[hybrid DFT (HSE06)] (010)-oriented MgMnBi2S4Cl2 surface [C2/m], d_slab = 3.8 Å (remark: not the ground state): magnetic moment per atom = 0.50 μ_B/atom
[DFT (r2SCAN)] monoclinic YNbO4, La_Y defect, 1 out of 8: substitutional energy = 0.50 eV
[PET-OMAD-S (machine-learned potential)] Ag2Al [P4/nmm], (001) surface, 12.0 Å film: surface energy per unit area = 1.24 J/m²
[hybrid DFT (HSE06)] ordered Sr2Al0.5Ga0.5Te4 [Pm] (remark: doubtful: it includes the strain energy of another functional's geometry): heat of formation = -1.24 eV/atom
[DFT (PBEsol)] ordered AgInSe0.5Te1.5 [C2], Sb_Te defect (site 1 of 2), 1 out of 12: theoretical gap between the highest occupied and lowest unoccupied levels = 0.000 eV
[PET-MAD-S 1.6 (machine-learned potential)] CoPbO6At [P312]: polycrystalline shear modulus in the Voigt-Reuss-Hill approximation = 42.09 GPa, Young's modulus E in the Hill approximation = 108.6 GPa, C11 = 203.1 GPa, C12 = 111.0 GPa, C13 = 50.88 GPa, C33 = 76.61 GPa
[r2SCAN+D3(BJ)-ATM] BaZrO3 [I4/mcm], Si_O defect (4-fold site), 1 out of 24: total magnetic moment per cell = 2 μB, highest spin moment of any atom = 0.740 μB
[DFT (PBEsol)] MgSc6Sn [P-6m2]: DOS within ~0.4 eV of EF = 1.413 states/eV per atom, polycrystalline shear modulus in the Voigt-Reuss-Hill approximation = 37.58 GPa, Young's modulus E in the Hill approximation = 93.75 GPa, C11 = 107.9 GPa, C12 = 42.89 GPa, C13 = 34.91 GPa
[MACE-MPA-0 (machine-learned potential)] Ta3V3Pt2 [R32]: bulk modulus B = 240 GPa
[mBJ] CaAlTaO5 [C2/c], Hg substituting for Al, 1 in 4: total magnetic moment per cell = 1 μB, highest spin moment of any atom = 0.403 μB
[r2SCAN+rVV10] Na2FeBr4 [Cmmm], Se_Br defect (4-fold site), 1 out of 16: total magnetic moment per cell = 17 μB, highest spin moment of any atom = 3.721 μB
[DFT (PBEsol)] ScHfIrCu [F-43m]: a = 6.423 Å, ρ_calc = 12.02 g/cc, mean nearest-neighbour distance = 2.781 Å, mean interatomic distance between iridium and its 8 nearest neighbouring atoms = 2.781 Å
[DFT (r2SCAN)] Ta2BSe2, two-dimensional structure: work function Φ = 5.28 eV
[DD-RSH-CAM] brownmillerite Ca2Al2O5, As_O defect (site 1 of 3), 10% As substitution (remark: doubtful): theoretical widest DOS gap near the Fermi level EF = 2.822 eV
[DFT (PBEsol)] (110)-oriented ZrAu surface [P4/mmm], d_slab = 10.7 Å: surface energy per unit area = 1.59 J/m²
[rev-vdW-DF2] MoOBr4 [P1]: average volume per atom = 25.7 Å³/atom